First-principles data

compound; symmetry; system; functional; remark; result
TaNbSe2Te2; P-6m2; In substituting for Nb (In_Nb), 25% In; PBE+D3(BJ); -; "a-axis length 3.570 angstrom; lattice constant c 13.00 angstrom; mean distance between the dopant and its 6 nearest neighbours 2.766 angstrom; per-atom volume change ΔV/V0 2.678 %"
NbMo2WSe8; Pmm2; -; GFN1-xTB (tight binding); -; calculated energy gap 0.0 eV
Cd4Se2STe; Pmm2; -; WC; -; mh* (harmonic average over directions) 0.142 m₀
Na2CdSnS4(001) surface; I-42m; 6.6 Å film; DFT (PBEsol); -; "⟨dNN⟩ 2.529 angstrom; distance between the top and bottom atomic planes of the slab 6.694 angstrom; shortest interatomic distance 2.341 angstrom"
YSc4AlN6; C2/m; -; r2SCAN meta-GGA; -; "mh* (harmonic average over directions) 0.394 m₀; mixing energy relative to YSc5N6 and YAl5N6 in the C2/m structure 63.87 meV/atom"
CsOs2O6; I4_1/amd; C substituting for O (C_O), 1 in 24; DFT (PBEsol); -; substitution energy E_sub 4.0 eV
Fe3Co2Ni(010) surface; Cmmm; 17.5 Å film; DFT (PBE); -; E_vac − EF 4.7 eV
Ti2SiGe; Pmmm; Al substituting for Ge (Al_Ge), under -1.2% of biaxial strain in the (100) plane (on the ordered crystal's own axes), 1 in 8; r2SCAN+D3(BJ); -; substitution energy E_sub 0.1 eV
3R-WS2; R3m; sheet, 1 layer; rev-vdW-DF2; -; energy of cleavage 0.4 J/m2
EuCd2As2; P-3m1; (0001) surface, 14.5 Å film; DFT (PBE); -; "⟨dNN⟩ 2.794 angstrom; distance between the top and bottom atomic planes of the slab 12.13 angstrom; shortest interatomic distance 2.668 angstrom"
TiMoS3Se; P3m1; neutral interstitial H (H_i), 24-atom cell; PBE+D3(BJ); doubtful: the average over energy may be far from the value at the Fermi level itself, and can even change the other way; average DOS within approximately ±0.4 eV of the Fermi level 0.238 states/eV per atom
LiNbS3(11-20) surface; R-3; 9.2 Å film; DFT-LDA; doubtful: it includes the strain energy of another functional's geometry; surface energy 0.5 J/m2